Computed values

Dy4 Ga1 S2 (Cmcm) was studied in isotropic Eliashberg theory in r2SCAN, where its isotropic Migdal–Eliashberg critical temperature equals 0.4 K.
Mg2 Pd3 Sc3 (P6_3/mcm) was studied in isotropic Eliashberg theory in r2SCAN, where its isotropic Migdal–Eliashberg critical temperature equals 2.1 K.
Within isotropic Eliashberg theory in r2SCAN, As4 S3 Y8 (C2/m) is found to have an isotropic Migdal–Eliashberg critical temperature of 0.1 K.
Ir3 S8 (R-3) was studied in isotropic Eliashberg theory in PBEsol, where its isotropic Migdal–Eliashberg critical temperature equals 3.2 K.